Crystal, Space group, Functional, Result
TiFeNiPt, Pmmm, r2SCAN meta-GGA, Ti 3d PDOS at EF (states/eV/Ti atom) 0.38; Fe 3d PDOS at EF (states/eV/Fe atom) 0.49; Ni 3d PDOS at EF (states/eV/Ni atom) 0.26; Pt 5d PDOS at EF (states/eV/Pt atom) 0.087
Pt₂ScGe, "P6₃/mmc, #194", r2SCAN meta-GGA, Sc 3d PDOS at EF (states/eV/Sc atom) 0.42; Pt 5d PDOS at EF (states/eV/Pt atom) 0.17; Ge 4s PDOS at EF (states/eV/Ge atom) 0.033; Ge 4p PDOS at EF (states/eV/Ge atom) 0.33
CuIrSrGe₂, "I4̄m2, #119", r2SCAN meta-GGA, Sr 4d PDOS at EF (states/eV/Sr atom) 0.37; Ir 5d PDOS at EF (states/eV/Ir atom) 0.69; Cu 3d PDOS at EF (states/eV/Cu atom) 0.16; Ge 4s PDOS at EF (states/eV/Ge atom) 0.046; Ge 4p PDOS at EF (states/eV/Ge atom) 0.38
Ni₁₂SrSi₆, "R3̄m, #166", r2SCAN meta-GGA, Sr 4d PDOS at EF (states/eV/Sr atom) 0.67; Ni 3d PDOS at EF (states/eV/Ni atom) 0.51; Si 3p PDOS at EF (states/eV/Si atom) 0.36
Y5Te5Se2, C2/m, r2SCAN+rVV10, Y 4d PDOS at EF (states/eV/Y atom) 0.32; Te 5s PDOS at EF (states/eV/Te atom) 0.002; Te 5p PDOS at EF (states/eV/Te atom) 0.033; Se 4p PDOS at EF (states/eV/Se atom) 0.018
Sc₄Si₃, "I4̄3d, #220", r2SCAN meta-GGA, Sc 3d PDOS at EF (states/eV/Sc atom) 0.20; Si 3p PDOS at EF (states/eV/Si atom) 0.013
SrRuPdGe2, I-4m2, r2SCAN meta-GGA, Sr 4d PDOS at EF (states/eV/Sr atom) 0.22; Ru 4d PDOS at EF (states/eV/Ru atom) 0.51; Pd 4d PDOS at EF (states/eV/Pd atom) 0.13; Ge 4s PDOS at EF (states/eV/Ge atom) 0.034; Ge 4p PDOS at EF (states/eV/Ge atom) 0.21
Y₄SiCSb, "Cmcm, #63", r2SCAN meta-GGA, Y 4d PDOS at EF (states/eV/Y atom) 0.84; Si 3p PDOS at EF (states/eV/Si atom) 0.10; C 2p PDOS at EF (states/eV/C atom) 0.081; Sb 5s PDOS at EF (states/eV/Sb atom) 0.008; Sb 5p PDOS at EF (states/eV/Sb atom) 0.053
Ga₂RuCo, "P4/mmm, #123", r2SCAN meta-GGA, Co 3d PDOS at EF (states/eV/Co atom) 0.45; Ru 4d PDOS at EF (states/eV/Ru atom) 0.39; Ga 4s PDOS at EF (states/eV/Ga atom) 0.006; Ga 4p PDOS at EF (states/eV/Ga atom) 0.11
PdAuZnIn, F-43m, r2SCAN meta-GGA, Pd 4d PDOS at EF (states/eV/Pd atom) 0.19; Au 5d PDOS at EF (states/eV/Au atom) 0.070; Zn 3d PDOS at EF (states/eV/Zn atom) 0.006; In 5s PDOS at EF (states/eV/In atom) 0.086; In 5p PDOS at EF (states/eV/In atom) 0.39
Zn₂AuIr, "I4/mmm, #139", r2SCAN meta-GGA, Ir 5d PDOS at EF (states/eV/Ir atom) 0.43; Au 5d PDOS at EF (states/eV/Au atom) 0.067; Zn 3d PDOS at EF (states/eV/Zn atom) 0.009
ZrCuTe₂, "P2₁/m, #11", r2SCAN+rVV10, Cu 3d PDOS at EF (states/eV/Cu atom) 0.051; Zr 4d PDOS at EF (states/eV/Zr atom) 1.00; Te 5s PDOS at EF (states/eV/Te atom) 0.005; Te 5p PDOS at EF (states/eV/Te atom) 0.13
Ag₄Ba₃, "C2/m, #12", r2SCAN meta-GGA, Ba 5d PDOS at EF (states/eV/Ba atom) 0.92; Ag 4d PDOS at EF (states/eV/Ag atom) 0.028
Pt₃Sc₄, "R3̄m, #166", r2SCAN meta-GGA, Sc 3d PDOS at EF (states/eV/Sc atom) 0.46; Pt 5d PDOS at EF (states/eV/Pt atom) 0.19
Sb3TeS6, P21/m, r2SCAN+rVV10, Sb 5s PDOS at EF (states/eV/Sb atom) 0.001; Sb 5p PDOS at EF (states/eV/Sb atom) 0.017; Te 5s PDOS at EF (states/eV/Te atom) 0.012; Te 5p PDOS at EF (states/eV/Te atom) 0.19; S 3p PDOS at EF (states/eV/S atom) 0.023
GaZnNi₂, "Fm3̄m, #225", r2SCAN meta-GGA, Ni 3d PDOS at EF (states/eV/Ni atom) 0.65; Zn 3d PDOS at EF (states/eV/Zn atom) 0.013; Ga 4s PDOS at EF (states/eV/Ga atom) 0.054; Ga 4p PDOS at EF (states/eV/Ga atom) 0.39
AgMg₁₆Sr₂, "R3m, #160", r2SCAN meta-GGA, Sr 4d PDOS at EF (states/eV/Sr atom) 1.17; Ag 4d PDOS at EF (states/eV/Ag atom) 0.027
SnAuNd, "P6₃mc, #186", r2SCAN meta-GGA, Nd 5d PDOS at EF (states/eV/Nd atom) 0.29; Au 5d PDOS at EF (states/eV/Au atom) 0.032; Sn 5s PDOS at EF (states/eV/Sn atom) 0.004; Sn 5p PDOS at EF (states/eV/Sn atom) 0.076
Sn₂AgTe₄, "R3̄m, #166", r2SCAN+rVV10, Ag 4d PDOS at EF (states/eV/Ag atom) 0.086; Sn 5s PDOS at EF (states/eV/Sn atom) 0.20; Sn 5p PDOS at EF (states/eV/Sn atom) 0.062; Te 5s PDOS at EF (states/eV/Te atom) 0.010; Te 5p PDOS at EF (states/eV/Te atom) 0.35
Lu5Ge3, P63/mcm, r2SCAN meta-GGA, Lu 5d PDOS at EF (states/eV/Lu atom) 0.60; Lu 4f PDOS at EF (states/eV/Lu atom) 0.002; Ge 4s PDOS at EF (states/eV/Ge atom) 0.007; Ge 4p PDOS at EF (states/eV/Ge atom) 0.069
Ru₂ZrSc₃, "P4/mmm, #123", r2SCAN meta-GGA, Sc 3d PDOS at EF (states/eV/Sc atom) 0.53; Zr 4d PDOS at EF (states/eV/Zr atom) 1.77; Ru 4d PDOS at EF (states/eV/Ru atom) 0.28
ZrScPTe, "R3m, #160", r2SCAN meta-GGA, Sc 3d PDOS at EF (states/eV/Sc atom) 0.23; Zr 4d PDOS at EF (states/eV/Zr atom) 0.39; P 3p PDOS at EF (states/eV/P atom) 0.018; Te 5s PDOS at EF (states/eV/Te atom) 0.002; Te 5p PDOS at EF (states/eV/Te atom) 0.025
Zn₁₇Pr₂, "R3̄m, #166", r2SCAN meta-GGA, Pr 5d PDOS at EF (states/eV/Pr atom) 0.64; Zn 3d PDOS at EF (states/eV/Zn atom) 0.005
Al₂Pt₂CoFeTi₂, "P4̄m2, #115", r2SCAN meta-GGA, Ti 3d PDOS at EF (states/eV/Ti atom) 0.54; Fe 3d PDOS at EF (states/eV/Fe atom) 0.64; Co 3d PDOS at EF (states/eV/Co atom) 0.17; Pt 5d PDOS at EF (states/eV/Pt atom) 0.19; Al 3p PDOS at EF (states/eV/Al atom) 0.17